DFT results

| formula | symmetry | case | experiment | functional | remark | result |
|---|---|---|---|---|---|---|
| AlGa₅Ru₆ | Pmmm | Cu_Ru (next to 8 Ga), 16.7% Cu doping | - | PBE | doubtful | N(E) within ~0.4 eV of EF 0.504 states/eV per atom |
| SnLa₂S₅(100) surface | Pbam | 4.0 Å thick | - | PBE | - | ionisation energy 6.2 eV |
| CuGaBr4 | P2/m | sheet, 3 layers | - | PBEsol+D3(BJ) | - | CBM depth below vacuum 4.7 eV |
| Rb2PtS2 | Immm | - | - | PBE | - | computed min. direct gap 1.766 eV |
| alpha-Sn | Fd-3m | neutral Cu interstitial, 32-atom cell, from the pure elements | - | PBEsol | doubtful | energy of formation 1.2 eV |
| Al₄GaIn₅P₁₀ | Pm | - | - | PBEsol | - | mean interatomic distance between gallium and its 4 nearest neighbouring atoms 2.379 Å; mean interatomic distance between indium and its 4 nearest neighbouring atoms 2.512 Å |
| bcc In(110) surface | - | 8.1 Å thick | In (I4/mmm): work function = 4.09 eV (polycrystal, photoelectric effect) | PBE | - | vacuum work function 3.9 eV |
| SnSe2 | - | neutral Sn vacancy in a sheet, under +1.5% of biaxial strain in its plane, 36-atom cell | - | PBEsol | - | thickness t measured between outermost atomic centres 4.026 Å; avg. 1NN radial relaxation around the defect (+ outward, − inward) -0.271 Å; largest displacement of a host atom 1.133 Å |
| ordered Zn₀.₅Cd₀.₅Te | P-4m2 | - | - | PW91 | - | highest zone-center phonon frequency of the computed cell 161.1 cm⁻¹; mixing energy relative to ZnTe and CdTe in the F-43m structure 11.13 meV atom⁻¹ |
| BiSbSe₂Te | - | 2D slab | - | PBE | - | ionisation energy 5.7 eV |
| scheelite-type WPbO₄(001) surface | I4₁/a | 14.9 Å thick | - | PBEsol | - | CBM depth below vacuum 4.0 eV |
| zinc-blende AlN(110) surface | - | 12.4 Å thick | - | RPBE | doubtful: it includes the strain energy of another functional's geometry | γ_surf 2.1 J m-2 |
| cubic CdF₂(111) surface | - | 12.5 Å thick | bulk CdF2 (cubic fluorite, Fm-3m): band gap = 8.0 eV | revTPSS | - | computed Eg 3.4 eV |
| β-MoTe₂ | - | 2D slab, 1L nanosheet | - | r2SCAN+D3(BJ) | - | average distance from each atom to its closest neighbor 2.732 Å; thickness t measured between outermost atomic centres 4.104 Å; unit-cell edge length a 3.457 Å; length of lattice vector b 6.328 Å |
| ScS | - | thin (001)-oriented layer, roughly 8 Å in thickness, outermost Sc sites occupied by Sn | - | PBEsol | - | average distance from each atom to its closest neighbor 2.642 Å; thickness t measured between outermost atomic centres 7.205 Å; nearest-neighbour distance from a substitution site to the rest of the slab 2.764 Å |
| Pb5S4Se | I4/mmm | - | - | PET-OMAD-S (machine-learned potential) | - | wavenumber of the lowest-lying optical phonon at the Brillouin zone centre (negative if imaginary) 22.18 cm⁻¹ |